[r2SCAN+U] triclinic Ba4Mn4SiO3(PO4)(P2O7)3 in P1: shear modulus = 29 GPa, Young's modulus = 74 GPa
[r²SCAN] Sr5GdMg6O11N in P-1: shear modulus = 68 GPa, Young's modulus = 170 GPa
[r²SCAN] monoclinic Sr3PdO4 in P2/m: shear modulus = 58 GPa, Young's modulus = 145 GPa
[r²SCAN] orthorhombic LaYRu4Si4 in Cmmm: shear modulus = 84 GPa, Young's modulus = 212 GPa
[r²SCAN] cubic Sc3GaAs4 in P-43m: shear modulus = 12 GPa, Young's modulus = 35 GPa
[r²SCAN] orthorhombic KPd2 in Cmcm: shear modulus = 21 GPa, Young's modulus = 56 GPa
[r²SCAN] tetragonal CsMgAs in P4/nmm: shear modulus = 17 GPa, Young's modulus = 40 GPa
[r²SCAN] orthorhombic Ca8Au3Si12 in Cmmm: shear modulus = 49 GPa, Young's modulus = 118 GPa
[r2SCAN+rVV10] hexagonal dithallium sulfide (Tl2S) in P63/mmc: shear modulus = 8 GPa, Young's modulus = 21 GPa
[r2SCAN+rVV10] rhombohedral K12Hg2BiTe5 in R-3m: shear modulus = 8 GPa, Young's modulus = 20 GPa
[r2SCAN+rVV10] tetragonal VGaAl2 in I4/mmm: shear modulus = 90 GPa, Young's modulus = 220 GPa
[r2SCAN+rVV10] tetragonal MgGeSb2 in I-42d: shear modulus = 20 GPa, Young's modulus = 53 GPa
[r²SCAN] rhombohedral Sc3V11C12 in R-3: shear modulus = 168 GPa, Young's modulus = 400 GPa
[r²SCAN] Ni3Sn2 in Pnma: shear modulus = 68 GPa, Young's modulus = 178 GPa
[r²SCAN] BTe in C2/m: shear modulus = 21 GPa, Young's modulus = 50 GPa
[r²SCAN] Zr3CoSi3 in Pnma: shear modulus = 102 GPa, Young's modulus = 252 GPa